Computed values

Calculations on a layer of atomically adsorbed O on the CoSi(100) face terminated by both Co and Si (10.3 O atoms/nm²) with BEEF-vdW on rescaled rev-vdW-DF2 geometries (remark: the same calculation in rev-vdW-DF2 missed its lab check on pure metals; the clean slab may be magnetic; metastable, as a structure with a displaced host atom lies lower) yield a mean E_ads per O from H2O(g) with release of H2(g), negative for exothermic adsorption of -0.09 eV.

With RPBE//r2SCAN+rVV10, we obtain for the reaction O-H* + O-GaEt2* → (O)2GaEt* + C2H6 (later ligand exchange; following O-H* + GaEt3 → O-GaEt2* + C2H6; the grafted Ga is bonded to one O and one OH of the surface) on hydroxylated rutile SnO2(110) (4.7 terminal OH nm⁻², 4.7 bridging OH nm⁻²) (1.29 nm² cell) (remark: not checked against measurements; sensitive to the slab's thickness) an overall reaction energy to separated products, best site found of -0.49 eV.

Calculations on C on Al's site next to Zn on Al's site in alpha-Al2O3 [R-3c] (charge +2, spin 1, about C1 symmetry, nucleus: O with 2 Al at 1.86 to 1.90 Å and 1 Zn at 1.96 Å, with the most spin) with hybrid DFT (HSE06) yield a p-orbital spin population in the atom's PAW sphere of 0.648 electrons.

With r2SCAN+rVV10, we obtain for the band of the symmetric C-H stretch of CH3 bonded to Si (mixed with the symmetric C-H stretch of CH3 bonded to Ga; one mode per cell) at the reacting site after the step Ga(CH3)3(g) → Ga(CH3)2* + CH3* (at two bonded surface atoms (bare Si and bare Si)) on otherwise H-covered Si(110) (1.3 nm² cell) (remark: not checked against measurements; the product may have lower forms) an IR band intensity per simulation cell (electric field along the surface normal) of 7.6 km/mol.